Simulation summary

When a 2D sheet of ReSeTe is calculated with r²SCAN, the IP is 5.06 eV.
We ran HSE06 on the rhombohedral CsLiTlBi (112̄0) surface (space group R3m) (thickness t = 9.8 Å) and found that its IP is 3.27 eV.
When a sheet of SnBiSbTe4 is calculated with BLYP, the IP is 4.78 eV.
We ran HSE06 on a (110)-oriented surface of orthorhombic ZrO₂ (zirconium oxide) (space group Pca2₁) (thickness t = 7.3 Å) and found that its IP is 6.72 eV.
When the orthorhombic YSc₂N₃ (100) surface (space group Pmmn) (thickness t = 6.5 Å) is calculated with r²SCAN, the IP is 3.21 eV.
When a sheet of SbAsTe3 (space group Pnma) (3 layers) is calculated with r2SCAN+D3(BJ), the IP is 4.88 eV.
We ran r²SCAN on the orthorhombic KSrBr₃ (100) surface (space group Cmcm) (thickness t = 8.8 Å) and found that its IP is 6.46 eV.
We ran GGA-PBEsol on the cubic Fr₂NaAlCl₆ (110) surface (space group Fm3̄m) (thickness t = 14.6 Å) and found that its IP is 6.52 eV.
We ran HISS+SOC on the (001) surface of CsBeF3 (space group P212121) (12.9 Å film) and found that its IP is 9.55 eV.
We ran GGA-PBEsol on the (11-20) surface of RbLiSnCl6 (space group P312) (13.0 Å film) and found that its IP is 6.52 eV.
When a sheet of Bi2Sb4Se3Te6 (space group Cm) (1 layer) is calculated with r2SCAN+D3(BJ)-ATM (remark: doubtful), the IP is 5.25 eV.
We ran HSE06 on the tetragonal K₂MgGeSe₄ (001) surface (space group I4̄2m) (thickness t = 10.0 Å) and found that its IP is 5.64 eV.